Simulation summary

Formula	Symmetry	Theory	Result
Rb3Na3MnBr8	R-3m	HSE06 hybrid DFT	largest unsigned sphere-projected magnetic moment among manganese sites 4.60 μ_B
Ra2CoNbO6	#139	HSE06 hybrid DFT	largest unsigned sphere-projected magnetic moment among cobalt sites 3.01 μ_B; largest unsigned sphere-projected magnetic moment among oxygen sites 0.20 μ_B